Computed values

Ti2TaAl9 (space group C2/m) by PBEsol -> DOS within ~0.4 eV of EF 0.351 states/eV per atom
CdFeGe2O6 (space group C2/c) by HSE06 -> maximum atom-resolved spin moment 3.692 μ_B